Q: What does r2SCAN meta-GGA give for an O vacancy near the interface of amorphous Al2O3 on β-Ga2O3(-201) (1.1 Å into the β-Ga2O3 from interface 1, at a site bonded to 3 Ga) (remark: one site in one model; not converged with the cell's size; the same calculation in HSE06 missed its lab check)?
A: The (+2/0) trap energy level above the β-Ga₂O₃ valence band (E_T − E_V) is 1.44 eV.